DFT results

According to DFT (r2SCAN), the (010) surface of GeSiCSn (space group Pmm2) (5.6 Å film) has a mean distance to the nearest neighbour of 2.188 Å, a distance between the film's outermost nuclei of 4.703 Å and a shortest distance between two atoms of 1.945 Å.